*MoCl5 → *MoCl4 + *Cl on C2H5*-precovered Mo(110), 3.6 C2H5* nm⁻², supercell area of 1.12 nm² by rev-vdW-DF2 (remark: this method missed its lab check on clean surfaces' barriers; the clean surface's value is doubtful; only an estimate, as no saddle converged; further bonds break past the saddle) -> energy of the transition state less that on the clean surface, both relative to the gas 0.77 eV
reaction Ru(dmbd)(CO)3* → Ru(dmbd)(CO)2* + CO* on Ru(0001) precovered with 3.8 NH per nm², 1.59 nm² cell, dmbd: 2,3-dimethylbutadiene by RPBE//rev-vdW-DF2 (remark: it binds differently on the clean surface) -> energy of the transition state less that on the clean surface, both relative to the gas 1.06 eV